| Formula | Symmetry | System | Functional | Remark | Result | experiment |
|---|---|---|---|---|---|---|
| Ba₃Pd₂Ag₇ | #12 | - | PBEsol | - | lattice constant a 9.895 Å; lattice constant b 5.713 Å; lattice constant c 9.993 Å | - |
| V₂MoAl | #131 | Ta_Mo center, on 1 of 8 sublattice sites | r²SCAN | - | lattice constant a 4.795 Å; lattice constant c 4.977 Å; mean distance from the doped site to its 14 nearest neighbours 2.825 Å; change in volume per atom 0.807 % | - |
| Ti₈C₄NO₃ | #166 | Si_C center (site 1 of 2), x_Si = 25% | r²SCAN | - | lattice constant a 6.233 Å; lattice constant c 15.32 Å; mean distance from the doped site to its 6 nearest neighbours 2.337 Å; change in volume per atom 8.126 % | - |
| YAgOSe | #166 | - | HSE06 | - | lattice constant a 3.990 Å; lattice constant c 32.45 Å; density 6.497 g/cm³; mean distance to the nearest neighbour 2.425 Å; shortest distance between two atoms 2.198 Å | - |
| BaLaCuS2Se | Cmcm | Cl substituting for Se, 1 in 6 | r²SCAN | - | lattice constant a 4.179 Å; lattice constant b 13.91 Å; lattice constant c 11.07 Å; mean distance from the doped site to its 2 nearest neighbours 3.029 Å; change in volume per atom 0.083 % | - |
| Ag2AuVTe4 | P-42m | - | r²SCAN | - | lattice constant a 6.439 Å; lattice constant c 6.165 Å; density 6.328 g/cm³; mean distance to the nearest neighbour 2.657 Å; mean distance from Au to its 4 nearest neighbours 2.685 Å | - |
| NbAsO₅ | #85 | Ge_Nb center, on 1 of 8 sublattice sites | r²SCAN | - | lattice constant a 6.523 Å; lattice constant c 4.047 Å; mean distance from the doped site to its 5 nearest neighbours 1.892 Å; change in volume per atom -2.267 % | - |
| CaZrTeO₆ | #149 | - | HSE06 | - | lattice constant a 5.357 Å; lattice constant c 4.975 Å | - |
| Pb₃SnTe₄ | #166 | Se_Te center (next to 3 Pb and 3 Sn), on 1 of 16 sublattice sites | r²SCAN | doubtful: the cells may differ in a second way, such as a distortion that only some of them made, so their differences needn't come from the stated change | lattice constant a 4.573 Å; lattice constant c 45.29 Å; change in volume per atom -0.312 % | - |
| PbCo₂F₆ | #162 | - | r²SCAN | - | lattice constant a 5.376 Å; lattice constant c 5.214 Å | - |
| TaCoAl5 | P4/mmm | - | r²SCAN | - | lattice constant a 4.036 Å; lattice constant c 6.507 Å | - |
| Y₈CN₃ | #166 | - | r²SCAN | - | lattice constant a 7.065 Å; lattice constant c 17.85 Å | - |
| ordered Zr₀.₅Ti₀.₅Te₂ | #10 | Sc_Ti center, on 1 of 4 sublattice sites | r2SCAN+D3(BJ) | - | lattice constant a 6.612 Å; lattice constant b 3.928 Å; lattice constant c 6.781 Å; mean distance from the doped site to its 6 nearest neighbours 2.898 Å; change in volume per atom 1.681 % | - |
| Sc₄ZrRh₅ | #123 | - | r²SCAN | - | lattice constant a 3.247 Å; lattice constant c 15.98 Å | - |
| Zr₆ZnN | #2 | Hf_Zr center (13-fold site), on 1 of 18 sublattice sites | r²SCAN | - | lattice constant a 5.092 Å; lattice constant b 5.768 Å; lattice constant c 5.927 Å; mean distance from the doped site to its nearest neighbour 2.213 Å; change in volume per atom -0.259 % | - |
| ordered ZnS₀.₆Te₀.₄ | #160 | Cl_S center (site 3 of 3), on 1 of 12 sublattice sites | r²SCAN | - | lattice constant a 4.068 Å; lattice constant c 49.14 Å; mean distance from the doped site to its 4 nearest neighbours 2.666 Å; change in volume per atom 1.962 % | - |
| CoSn₄ | #68 | - | PBEsol | - | lattice constant a 6.170 Å; lattice constant b 11.48 Å; lattice constant c 6.107 Å; density 8.195 g/cm³; mean distance to the nearest neighbour 2.654 Å; shortest distance between two atoms 2.654 Å | - |
| TiNb2Al2 | P4/mbm | Mn substituting for Ti, 1 in 6 | r²SCAN | - | lattice constant a 6.995 Å; lattice constant c 3.462 Å; mean distance from the doped site to its 14 nearest neighbours 3.064 Å; change in volume per atom -0.394 % | - |
| HfPdIn₂ | #123 | - | r²SCAN | - | lattice constant a 3.176 Å; lattice constant c 7.682 Å | - |
| Ga₇AlN₆P₂ | #6 | - | r²SCAN | - | lattice constant a 5.456 Å; lattice constant b 6.661 Å; lattice constant c 5.827 Å | - |
| Ra₂MgSb₂ | #72 | Ge_Sb center, on 1 of 12 sublattice sites | HSE06 | - | lattice constant a 7.599 Å; lattice constant b 14.65 Å; lattice constant c 7.184 Å; mean distance from the doped site to its 2 nearest neighbours 2.785 Å; change in volume per atom -0.623 % | - |
| Hf₅Si₃ | #193 | Ni_Si center, on 1 of 12 sublattice sites | r²SCAN | - | lattice constant a 7.844 Å; lattice constant c 5.505 Å; mean distance from the doped site to its 11 nearest neighbours 2.863 Å; change in volume per atom -0.094 % | - |
| Na3Mn2SbO6 | C2/m | Zn substituting for Mn, 1 in 6 | HSE06 | - | lattice constant a 5.474 Å; lattice constant b 9.447 Å; lattice constant c 5.705 Å; mean distance from the doped site to its 6 nearest neighbours 2.173 Å; change in volume per atom -0.773 % | - |
| Zr2TiS3Se3 | R3 | - | HSE06+D3 | - | lattice constant a 6.293 Å; lattice constant c 18.32 Å; density 4.467 g/cm³; mean distance to the nearest neighbour 2.502 Å; mean distance from Zr to its 6 nearest neighbours 2.608 Å | - |
| Ag7Al3 | P-1 | Zn substituting for Al (next to 12 Ag), 1 in 9 | r²SCAN | - | lattice constant a 4.105 Å; lattice constant b 5.668 Å; lattice constant c 7.544 Å; mean distance from the doped site to its 12 nearest neighbours 2.870 Å; change in volume per atom -0.135 % | - |
| hcp Ni | P63/mmc | - | PBEsol | - | lattice constant a 2.445 Å; lattice constant c 4.017 Å; density 9.376 g/cm³; mean distance to the nearest neighbour 2.445 Å; shortest distance between two atoms 2.445 Å | a = 2.5, c = 4.09 Å (hexagonal, condensed from nickel vapour); Ni (cubic, Fm-3m): density = 8.9 g/cm³ (293 K) |
| LaRuSn₃ | #107 | - | r²SCAN | - | lattice constant a 4.766 Å; lattice constant c 11.08 Å; density 7.869 g/cm³; mean distance to the nearest neighbour 2.729 Å; shortest distance between two atoms 2.513 Å | - |
| Ti2Mo2Rh | I4/mmm | - | r²SCAN | - | lattice constant a 3.116 Å; lattice constant c 15.73 Å | - |
| Ru₃RhAl₄ | #123 | Cd_Al center (next to 4 Rh and 4 Ru), on 1 of 16 sublattice sites | r²SCAN | - | lattice constant a 2.993 Å; lattice constant c 12.01 Å; mean distance from the doped site to its 8 nearest neighbours 2.666 Å; change in volume per atom 1.534 % | - |
| ordered Mg₀.₆Hg₀.₄Se | #119 | - | r²SCAN | - | lattice constant a 4.283 Å; lattice constant c 30.04 Å | - |
| ordered Cd₀.₂₅Zn₀.₇₅O | #215 | F_O center, on 1 of 16 sublattice sites | r²SCAN | - | lattice constant a 4.716 Å; mean distance from the doped site to its 4 nearest neighbours 2.231 Å; change in volume per atom 1.585 % | - |
| Hg6SSe5 | P1 | P substituting for Se (site 5 of 5), 1 in 10 | r²SCAN | - | lattice constant a 4.306 Å; lattice constant b 7.486 Å; lattice constant c 11.45 Å; mean distance from the doped site to its 4 nearest neighbours 2.462 Å; change in volume per atom -1.564 % | - |